First-principles data

| Crystal | System | Theory | Remark | Quadrupole coupling C_Q of ¹⁷O [MHz] |
|---|---|---|---|---|
| amorphous In-Ga oxide (In:Ga = 3:1) | O atom (bonded to 4 In; 2.34 Å from the defect) at interstitial H (charge -1; as H on metal; nearest metals In at 1.8 Å, In at 1.9 Å, In at 2.9 Å, In at 3.2 Å and In at 3.3 Å) | LAK on r2SCAN geometries | such values missed their lab check; a learned potential made the glass; usually not the lowest form at this charge | 3.35 |